compound  method  remark  formation energy ΔEf with respect to gaseous HCl, SiH4, CH4 and H2 [eV]
cyclo[CH(SiCl)CHCHCHCH] adsorbed on Si-terminated MnP-type RhSi(011) (axes b < a < c)  rev-vdW-DF2  this method missed its lab check  2.91